DFT results

Within HISS, the (001) face of MgCaBa3 [Cmcm] (9.3 Å slab) (remark: doubtful: it includes the strain energy of another functional's geometry) is found to have a γ_surf of 0.33 J/m².
The (001) surface of CrNi2 [I4/mmm] (5.3 Å film) was studied in r2SCAN, where its γ_surf equals 2.49 J/m².
Within LDA, the (11-20) surface of AlGeP [P3m1] (5.9 Å film) (remark: doubtful: it includes the strain energy of another functional's geometry) is found to have a γ_surf of 1.16 J/m².
Within HISS, the (100) face of Zr3MgN4 [I4/mmm] (11.3 Å slab) (remark: doubtful: it includes the strain energy of another functional's geometry) is found to have a γ_surf of 1.59 J/m².
The (11-20) face of RbGeVCl6 [P312] (6.5 Å slab) was studied in HSE06 (remark: doubtful: it includes the strain energy of another functional's geometry), where its γ_surf equals 0.02 J/m².
Within r2SCAN+SOC, the (001) face of PdSrP [P2_13] (6.4 Å slab) (remark: doubtful: it includes the strain energy of another functional's geometry) is found to have a γ_surf of 1.00 J/m².
The (110) face of Zn3Ni2Pd [P4/mmm] (5.9 Å slab) was studied in PBEsol, where its γ_surf equals 1.75 J/m².
Within SevenNet-0 (machine-learned potential), the (100) surface of Ru2CoAl3 [P4/nmm] (4.1 Å film) is found to have a γ_surf of 2.15 J/m².